Computed values

formula  symmetry  functional  result
hexagonal intermetallic ZrCuSn(11-24) surface  P6_3/mmc  DFT-r2SCAN  work function 4.14 eV
hexagonal LiSnP (lithium tin phosphide)  P6_3mc  r²SCAN+rVV10  density 3.93 g/cm³; energy above competing phases 51 meV/atom; cohesive energy 3.23 eV/atom